Simulation summary

hybrid DFT (HSE06) run on Pb₂GeBr₆ (P-31m), atomically thin sheet, 4 layers finished: electron affinity = 3.7 eV
hybrid DFT (HSE06) run on Cs4KH5, (11-20) film, about 9 Å thick (on the ordered crystal's own axes), with Tl for the outermost Cs finished: electron affinity = 1.8 eV